Simulation summary

| Formula | System | Functional | Mean length of its Al-N bonds to the surface before the kick [Å] | pre-kick Al-F bond length in the group [Å] | Total Bader charge of the group before recoil [e] | pre-kick Bader charge of the kicked Al [e] | Average net atomic charge (Bader) per N atom bonded to it before the recoil is applied [e] |
|---|---|---|---|---|---|---|---|
| AlN(0001) with 75% of a monolayer of F, counted per top Al atom | recoil ejection of AlF from the surface, center-of-mass impulse on AlF along the outward normal, with its Al atom 1.67 Å below the highest atom and 3 Al-N bonds to the substrate, cell area 1.00 nm², T = 0 K | r2SCAN | 1.92 | 1.68 | 1.55 | 2.42 | -2.37 |